Simulation summary

Formula	Space group	Case	Theory	Remark	Result	measured
Zr4RhCu3	R-3m	neutral Cu-on-Zr antisite (8-fold site), 32-atom cell, from the pure elements	HSE06	doubtful: it includes the strain energy of another functional's geometry	ΔE$_{f}$ 0.85 eV	-
β1-AlCu$_{3}$	Fm-3m	substitutional Rh impurity at the Cu site (next to 8 Cu), sublattice concentration 1/24	r2SCAN	-	DOS near E$_{F}$ (about ±0.4 eV) 0.255 states/eV per atom	-
In$_{3}$NP$_{2}$	I-4m2	substitutional S impurity at the P site, sublattice concentration 1/10	r²SCAN+rVV10	-	calculated energy gap between occupied and unoccupied states 0.000 eV	-
Y4RuCu2Zn	R-3m	(11-20) surface, 7.3 Å film	r2SCAN	-	workfunction 3.36 eV	-
Co$_{2}$Pt	C2/m	-	HSEsol	-	calculated bandgap 0.00 eV	-
Ag$_{2}$Br$_{2}$HgI$_{2}$	P2	neutral Hg interstitial, supercell of 28 atoms	r2SCAN	-	calculated energy gap between occupied and unoccupied states 1.128 eV	-
CuTi$_{4}$Zn	-	(110) film, thickness ≈ 10 Å, Au substituted for the outermost Cu	PBEsol	-	DOS near E$_{F}$ (about ±0.2 eV) 0.958 states/eV per atom; degree of spin polarisation around E$_{F}$ 1.57 %; maximum spin magnetic moment on a single atom 0.704 μB	-
Ti4FeRh	P4/mmm	-	vdW-DF2	-	DOS near E$_{F}$ (about ±0.2 eV) 0.818 states/eV per atom	-
Nb$_{2}$O$_{5}$	P2$_{1}$/m	-	MS1	doubtful	CBM effective mass 1.03 m_0	Nb2O5 (phase not stated): electron mass 3 m_e (density-of-states)
NpTe	Pm-3m	-	HSE06	-	calculated bandgap 0.00 eV	-
Ca$_{2}$Cu$_{3}$Ga	P6$_{3}$/mmc	-	HISS	-	DOS near E$_{F}$ (about ±0.4 eV) 0.319 states/eV per atom	-
H$_{2}$O$_{5}$V$_{2}$(100)	C2/m	6.0 Å slab	HSE06	-	electron affinity 4.44 eV	-
AlIn$_{3}$P$_{2}$Sb$_{2}$	Cmm2	substitutional Sn impurity at the Sb site, sublattice concentration 1/8	r²SCAN+SOC	doubtful: it includes the strain energy of another functional's geometry	ΔE$_{sub}$ 1.11 eV	-
Pd2Au	C2/c	(001) surface, 6.9 Å film	PBEsol	-	calculated bandgap 0.00 eV	-
Co$_{3}$Ni$_{2}$Pt	-	(001) film, thickness ≈ 10 Å, Fe substituted for the outermost Co	HISS	-	calculated bandgap 0.00 eV	-
AlCuPt	-	(110) film, thickness ≈ 8 Å, Co substituted for the outermost Cu	HSE06	-	calculated bandgap 0.00 eV	-
Au$_{4}$YZn$_{3}$	R-3m	substitutional Sc impurity at the Y site, sublattice concentration 1/4	r²SCAN+SOC	doubtful: it includes the strain energy of another functional's geometry	ΔE$_{sub}$ 0.64 eV	-
Hf$_{2}$In	P2$_{1}$/m	-	r²SCAN+D3(BJ)+SOC	-	DOS near E$_{F}$ (about ±0.4 eV) 0.702 states/eV per atom	-
Ag$_{3}$Ga$_{3}$Mg	R-3m	-	r2SCAN	-	formation energy from the elements 0.01 eV per atom	-
TiTaSb	I4/mmm	(100) surface, 4.0 Å film	PBEsol+DMFT	-	largest long-lived d-shell local moment in the paramagnetic state 0.364 μB; instantaneous d-shell moment (maximum over sites) 1.678 μB; quasiparticle mass renormalisation 1.210	-
CuLaRhY	F-43m	-	PET-OMAD-S (machine-learned potential)	without LO-TO splitting	maximum zone-center phonon frequency (no LO-TO splitting) 134 cm^-1	-
AsCrTe	Pca2$_{1}$	-	PBEsol	-	net spin moment 1.00 Bohr magnetons per atom	-
Mo$_{2}$Si$_{3}$Ta$_{2}$W	C2/c	substitutional Ti impurity at the Ta site, sublattice concentration 1/8	HSE06	-	ΔE$_{sub}$ -0.46 eV	-
In$_{2}$ScY$_{2}$(100)	P4/mbm	7.8 Å slab	r2SCAN	-	surface energy σ 1.42 J/m2	-